Simulation summary

formula, method, Hirshfeld partial charge on the W atom of the first product [e], r_Ge–Cl (new bond in product 2) [Å], MBO(Ge–Cl) for the new bond in the second product, net charge on Ge in the second product from Hirshfeld population analysis [e]
gas-phase abstraction pathway from WOCl4 + GeH3 to WOCl3 + GeH3Cl, ωB97X-D3(BJ), 0.63, 2.15, 1.01, 0.33